Simulation summary

Crystal, Space group, Method, Calculated minimum direct energy gap [eV]
Au2 Hg1 S1 Se3 Si1, Cm, revM11, 5.872